Calculated properties

Compound	Space group	System	Functional	Remark	Result
Tl2SeSO5	P1	-	HSE06	-	formation enthalpy -0.91 eV/atom
HfRuCoAl	F-43m	-	LDA	-	bulk elastic modulus 217 GPa
Al2BiSbO8	Immm	-	SOGGA11	-	bulk elastic modulus 168 GPa
Ag2Ga2SSe3	C2	-	HSE06	-	calculated band gap 1.59 eV
MgCN2	P63/mmc	-	PBEsol	-	mean atomic volume 10.9 Å3/atom
Zr4Cd	I4/mmm	-	HSE06	-	mean atomic volume 22.7 Å3/atom
stannite-type Cu2ZnSnS4	-	-	r²SCAN+D3(BJ)-ATM	-	calculated band gap 0.37 eV
Ti2Li	I4/mmm	-	PET-OMAD-S (machine-learned potential)	-	formation enthalpy 0.16 eV/atom
CsRbHBr	R3m	-	r2SCAN	-	mean atomic volume 37.5 Å3/atom
MgZn5S2Te4	P3m1	P = 6 GPa	r2SCAN	without LO-TO splitting	highest-frequency Γ mode without LO–TO splitting 429 cm^-1
Sc4InC2S	P-6m2	-	LAK	-	density of states N(E) averaged over approximately EF ± 0.2 eV 0.172 states/eV per atom
ordered Hg0.4Zn0.6S0.4Te0.6	Imm2	[100] axis strained uniaxially by +2%	PBEsol	-	energy relative to the unstrained structure 1.859 meV/atom; tension-positive uniaxial stress 1.103 GPa
ZrSe2	Pnma	-	SevenNet-l3i5 (machine-learned potential)	without LO-TO splitting	highest-frequency Γ mode without LO–TO splitting 239 cm^-1
LaTi2Ir2	I4/mmm	-	r2SCAN	-	mass density 10.26 g/cm^3; avg. NN distance rNN 2.702 Å; lattice constant a 4.300 Å; c-axis lattice parameter 10.84 Å; average distance from the Ti site to its 4 nearest neighbors 2.546 Å
AgAl2O3Cl	Cm	-	MGGAC	doubtful	direction-averaged hole mass mh (harmonic mean) 1.633 mₑ
Ta3NbAsSb3	Cm	-	MS1	doubtful: it includes the strain energy of another functional's geometry	formation enthalpy -0.17 eV/atom